Mn₂O₆H₅ (P1)
functional: the learned potential PET-OMATPES, at its own relaxed structure and not DFT's
volume V after geometry optimisation with a machine-learned force field: 7.31 Å³/atom
MLFF-predicted E_form after MLFF relaxation: -1.420 eV per atom
formation energy with respect to competing phases, with relaxations and energies from the same ML interatomic potential: 47 meV per atom